Calculated properties

Compound	Case	Functional	Remark	⁴⁷Ti quadrupolar coupling constant [MHz]	η_EFG
monoclinic hafnium(IV) oxide	Ti-Zr pair (Ti(Hf)–Zr(Hf)), charge -1, spin 1/2, about C1 symmetry, nucleus: Ti with 7 O at 2.03 to 2.32 Å, part of the defect and with the most spin	DFT-HSE06	not checked against measurements	64.2	0.62